First-principles data

## Ba3Sn2 (P43212)
HSE06 results
calculated min. direct gap: 0.964 eV

## Rb2AuCl (R-3m), (10-10) surface, 5.4 Å film
HSE06 results
calculated min. direct gap: 3.347 eV